Calculated properties

At the LC-ωPBE-D3(BJ)/SMD//B3LYP-D4 level, the process HF + Ge(OH)2(GeH3)(OGeH3) → GeH3(OH) + GeF(OH)2(GeH3) in the aqueous phase (undissociated molecules at 1 mol/L in pure water, no explicit solvent) (remark: checked against only a few measurements; the continuum hydrates HF too weakly) shows a free energy of reaction ΔGr (T = 25 °C) of -32.3 kJ/mol. At the r2SCAN-D4/SMD//B3LYP-D4 level, the aqueous reaction S(O)2(OH)(OOH) + H16OSi10 (SMILES O[Si]12[SiH2][SiH]3[SiH2][SiH]([SiH2][SiH]([SiH2]3)[SiH2]1)[SiH2]2) → H2SO4 + H16O2Si10 (SMILES O[Si]12O[SiH2][SiH]3[SiH2][SiH]([SiH2][SiH]([SiH2]3)[SiH2]1)[SiH2]2) (undissociated molecules at 1 mol/L in pure water, no explicit solvent) (remark: checked against only a few measurements) shows a free energy of reaction ΔGr (T = 25 °C) of -502.3 kJ/mol. According to r2SCAN-D4/SMD//B3LYP-D4, the process NH2OH + GeH(GeH3)3 → GeH(GeH3)2(ONH2) + GeH4 in the aqueous phase (undissociated molecules at 1 mol/L in pure water, no explicit solvent) (remark: checked against only a few measurements) has a free energy of reaction ΔGr (T = 25 °C) of 18.1 kJ/mol. According to ωB97M-V/SMD//B3LYP-D4, the process SiF(OH)2(CH3) + S(O)2(OH)(OOH) → SiF(OH)2(OCH3) + H2SO4 in the aqueous phase (undissociated molecules at 1 mol/L in pure water, no explicit solvent) (remark: checked against only a few measurements) has a free energy of reaction ΔGr (T = 25 °C) of -342.8 kJ/mol and an electronic reaction energy of -350.6 kJ/mol. At the ωB97M-V/C-PCM//B3LYP-D4 level, the aqueous reaction Br2 + Cd(OH)(SH)(H2O)2 → SHBr + CdBr(OH)(H2O)2 (undissociated molecules at 1 mol/L in pure water, no explicit solvent) (remark: checked against only a few measurements) shows a free energy of reaction ΔGr (T = 25 °C) of -92.8 kJ/mol. According to LC-ωPBE-D3(BJ)/SMD//B3LYP-D4, the aqueous reaction H3PO4 + Sc(OH)2(NHScF(OH)(H2O))(H2O) → ScF(OH)(OP(O)(OH)2)(H2O) + Sc(OH)2(NH2)(H2O) (undissociated molecules at 1 mol/L in pure water, no explicit solvent) (remark: checked against only a few measurements) has a free energy of reaction ΔGr (T = 25 °C) of -101.6 kJ/mol. At the ωB97M-V/C-PCM//B3LYP-D4 level, the reaction Si(CH3)2(CH2Cl)(OSiH3) + H3PO4 → Si(CH3)2(CH2Cl)(OP(O)(OH)2) + SiH3(OH) in aqueous solution (undissociated molecules at 1 mol/L in pure water, no explicit solvent) (remark: checked against only a few measurements) shows a free energy of reaction ΔGr (T = 25 °C) of 6.6 kJ/mol. According to LC-ωPBE-D3(BJ)/SMD//B3LYP-D4, the aqueous reaction H3PO4 + Sc(OH)2(NHScF2(H2O))(H2O) → ScF2(OP(O)(OH)2)(H2O) + Sc(OH)2(NH2)(H2O) (undissociated molecules at 1 mol/L in pure water, no explicit solvent) (remark: checked against only a few measurements) has a free energy of reaction ΔGr (T = 25 °C) of -95.5 kJ/mol. According to ωB97M-V/SMD//B3LYP-D4, the reaction of TiF3(OSi(OH)3) with HF in water to yield Si(OH)4 and TiF4 (undissociated molecules at 1 mol/L in pure water, no explicit solvent) (remark: checked against only a few measurements; the continuum hydrates HF too weakly) has a free energy of reaction ΔGr (T = 25 °C) of -27.1 kJ/mol and an electronic reaction energy of -17.3 kJ/mol. According to PBE0-D3(BJ)/SMD//B3LYP-D4, the process HOCl + SiH2(OH)(SbH2) → HCl + SiH2(OH)(OSbH2) in the aqueous phase (undissociated molecules at 1 mol/L in pure water, no explicit solvent) (remark: checked against only a few measurements) has a free energy of reaction ΔGr (T = 25 °C) of -317.5 kJ/mol. According to ωB97M-V/SMD//B3LYP-D4, the aqueous reaction HOCl + SiH2(OH)(GeH3) → HCl + SiH2(OH)(OGeH3) (undissociated molecules at 1 mol/L in pure water, no explicit solvent) (remark: checked against only a few measurements) has a free energy of reaction ΔGr (T = 25 °C) of -376.7 kJ/mol and an electronic reaction energy of -382.3 kJ/mol. According to DLPNO-CCSD(T)/CBS//B3LYP-D4 plus ωB97M-V/SMD solvation, the aqueous-phase reaction [Si(OH)3(SiH2BH3)]⁻ + H2O → [SiH3(BH3)]⁻ + Si(OH)4 (undissociated molecules at 1 mol/L in pure water, no explicit solvent) (remark: checked against only a few measurements) has a free energy of reaction ΔGr (T = 25 °C) of -121.9 kJ/mol. According to LC-ωPBE-D3(BJ)/SMD//B3LYP-D4, the process HCl + Cd(OH)(TeH)(H2O)2 → CdCl(OH)(H2O)2 + TeH2 in the aqueous phase (undissociated molecules at 1 mol/L in pure water, no explicit solvent) (remark: checked against only a few measurements) has a free energy of reaction ΔGr (T = 25 °C) of -13.1 kJ/mol. According to r2SCAN-D4/SMD//B3LYP-D4, the process H2O + AlCl2(PH2)(H2O) → PH3 + AlCl2(OH)(H2O) in the aqueous phase (undissociated molecules at 1 mol/L in pure water, no explicit solvent) (remark: checked against only a few measurements) has a free energy of reaction ΔGr (T = 25 °C) of -89.5 kJ/mol. According to DLPNO-CCSD(T)/CBS//B3LYP-D4 plus ωB97M-V/SMD solvation, the aqueous reaction H3PO4 + Ta(O)(OH)2(NHTa(O)(OH)2) → Ta(O)(OH)2(OP(O)(OH)2) + Ta(O)(OH)2(NH2) (undissociated molecules at 1 mol/L in pure water, no explicit solvent) (remark: checked against only a few measurements) has a free energy of reaction ΔGr (T = 25 °C) of -50.1 kJ/mol. According to ωB97M-V/C-PCM//B3LYP-D4, the process SiF3(SiH2F) + H2O2 → SiF3(OSiH2F) + H2O in the aqueous phase (undissociated molecules at 1 mol/L in pure water, no explicit solvent) (remark: checked against only a few measurements) has a free energy of reaction ΔGr (T = 25 °C) of -578.0 kJ/mol. At the r2SCAN-D4/SMD//B3LYP-D4 level, the process HCl + TiF3(NH2) → NH3 + TiF3Cl in the aqueous phase (undissociated molecules at 1 mol/L in pure water, no explicit solvent) (remark: checked against only a few measurements) shows a free energy of reaction ΔGr (T = 25 °C) of -60.9 kJ/mol. At the PBE0-D3(BJ)/SMD//B3LYP-D4 level, the aqueous reaction SiH2(CH3)2 + HF → SiHF(CH3)2 + H2 (undissociated molecules at 1 mol/L in pure water, no explicit solvent) (remark: checked against only a few measurements; the continuum hydrates HF too weakly) shows a free energy of reaction ΔGr (T = 25 °C) of -104.0 kJ/mol. At the ωB97M-V/C-PCM//B3LYP-D4 level, the aqueous reaction NH2OH + SiH(OH)2(GeH3) → SiH(OH)2(ONH2) + GeH4 (undissociated molecules at 1 mol/L in pure water, no explicit solvent) (remark: checked against only a few measurements) shows a free energy of reaction ΔGr (T = 25 °C) of -101.6 kJ/mol. At the LC-ωPBE-D3(BJ)/SMD//B3LYP-D4 level, the aqueous reaction H3PO4 + Al(OH)2(NHAlCl2(H2O))(H2O) → P(O)(OH)2(OAlCl2(H2O)) + Al(OH)2(NH2)(H2O) (undissociated molecules at 1 mol/L in pure water, no explicit solvent) (remark: checked against only a few measurements) shows a free energy of reaction ΔGr (T = 25 °C) of -56.6 kJ/mol. According to ωB97M-V/C-PCM//B3LYP-D4, the process H2O + Al(OH)2(PH2)(H2O) → PH3 + Al(OH)3(H2O) in the aqueous phase (undissociated molecules at 1 mol/L in pure water, no explicit solvent) (remark: checked against only a few measurements) has a free energy of reaction ΔGr (T = 25 °C) of -97.5 kJ/mol. At the ωB97M-V/C-PCM//B3LYP-D4 level, the process CH3C(O)OOH + GeH2F(SiH3) → CH3COOH + GeH2F(OSiH3) in the aqueous phase (undissociated molecules at 1 mol/L in pure water, no explicit solvent) (remark: checked against only a few measurements) shows a free energy of reaction ΔGr (T = 25 °C) of -445.5 kJ/mol. At the DLPNO-CCSD(T)/CBS//B3LYP-D4 plus ωB97M-V/SMD solvation level, the process CH3C(O)OOH + SiF3(SiH2CH3) → CH3COOH + SiF3(OSiH2CH3) in the aqueous phase (undissociated molecules at 1 mol/L in pure water, no explicit solvent) (remark: checked against only a few measurements) shows a free energy of reaction ΔGr (T = 25 °C) of -560.0 kJ/mol. According to r2SCAN-D4/SMD//B3LYP-D4, the process H2O2 + Ti(OH)3(NHTiF3) → TiF3(OOH) + Ti(OH)3(NH2) in the aqueous phase (undissociated molecules at 1 mol/L in pure water, no explicit solvent) (remark: checked against only a few measurements) has a free energy of reaction ΔGr (T = 25 °C) of -94.0 kJ/mol. At the r2SCAN-D4/SMD//B3LYP-D4 level, the aqueous reaction H3PO4 + Si(OH)3(OGeF3) → P(O)(OH)2(OGeF3) + Si(OH)4 (undissociated molecules at 1 mol/L in pure water, no explicit solvent) (remark: checked against only a few measurements) shows a free energy of reaction ΔGr (T = 25 °C) of 16.6 kJ/mol. According to DLPNO-CCSD(T)/CBS//B3LYP-D4 plus ωB97M-V/SMD solvation, the process H2O2 + Si(OH)3(PH2) → H2O + Si(OH)3(OPH2) in the aqueous phase (undissociated molecules at 1 mol/L in pure water, no explicit solvent) (remark: checked against only a few measurements) has a free energy of reaction ΔGr (T = 25 °C) of -412.0 kJ/mol.